First-principles data

compound & space group & system & theory & remark & E_surf [J/m²] \\
\hline
Hf4Sb2AsP & P-3m1 & (11-20)-oriented surface, d_slab = 3.8 Å & DFT (PBEsol) & - & 1.2 \\
CaPtGa2 & Cmcm & (001) surface, 10.4 Å film & HSE06 hybrid DFT & doubtful: it includes the strain energy of another functional's geometry & 1.1 \\
Tl2HgBr4 & C2/m & (001)-oriented surface, d_slab = 7.7 Å & PET-MAD-S 1.6 (machine-learned potential) & - & 0.1 \\
YTaN2O & Pnma & (100)-oriented surface, d_slab = 5.7 Å & DFT (PBEsol) & - & 1.5 \\
Sr2HfS4 & Pbam & (100)-oriented surface, d_slab = 14.6 Å & optPBE-vdW & doubtful: it includes the strain energy of another functional's geometry & 1.0 \\
Pb2STe & C2/m & (001)-oriented surface, d_slab = 7.2 Å & r2SCAN meta-GGA & - & 0.4 \\
MoPt2 & Immm & (100)-oriented surface, d_slab = 8.2 Å & rev-vdW-DF2 & doubtful: it includes the strain energy of another functional's geometry & 2.8 \\
W3MoCr2 & P4/mmm & (101) surface, 5.8 Å film & MACE-MPA-0 (machine-learned potential) & - & 3.4 \\
Ge2Sb2SeTe4 & Cm & (010) surface, 8.9 Å film & HSEsol & doubtful: it includes the strain energy of another functional's geometry & 0.2 \\
LaAgZn2 & Fm-3m & (110) surface, 4.8 Å film & TM & doubtful: it includes the strain energy of another functional's geometry & 1.1 \\
TiRhCoSn & F-43m & (110)-oriented surface, d_slab = 4.4 Å & DFT (PBEsol) & not the ground state & 1.5 \\
SrTe3 & P-42_1m & (100)-oriented surface, d_slab = 11.6 Å & DFT-LDA & doubtful: it includes the strain energy of another functional's geometry & 0.3 \\
TaRh2Al & P4/mmm & (110)-oriented surface, d_slab = 4.1 Å & PET-OMAD-S (machine-learned potential) & - & 2.3 \\
CaNiAl & Pbcm & (010)-oriented surface, d_slab = 11.2 Å & DFT-LDA & doubtful: it includes the strain energy of another functional's geometry & 1.6 \\
CeN & Fm-3m & (110) surface, 3.5 Å film & DFT (PBEsol) & - & 1.4 \\
CoNiCu2 & R3m & (11-20) surface, 6.2 Å film & r2SCAN meta-GGA & - & 2.1 \\